compound; case; functional; remark; ΔE_ads prior to reaction (< 0 when bound) [eV]; overall reaction energy (isolated reactants to isolated products) [eV]; energy of reaction from infinitely separated reactants to surface-bound products prior to desorption [eV]; desorption energy E_des of the volatile product [eV]
low-cristobalite SiO2(101) carrying 4.9 single silanol (≡Si–OH) sites per nm²; etch step (*NH)SiF2(CH3) + HF(g) → *NH2 + SiF3(CH3)(g) (HF breaking the last Si-N back bond), periodic slab with a lateral area of 1.63 nm²; HSE06-D3(BJ)//r2SCAN+rVV10 with a CCSD(T) cluster correction; not checked against measurements; -0.40; -0.48; -0.97; 0.49